## HfZrAsP (No. 164), Hf-site Ta, substitution level 1/8
MS-PBEl results
DOS near EF (about ±0.4 eV): 0.264 states/eV per atom